Hg3In2Se6 (mercury indium selenide) (space group C2, #5); HSE; heat of formation: -0.48 eV/atom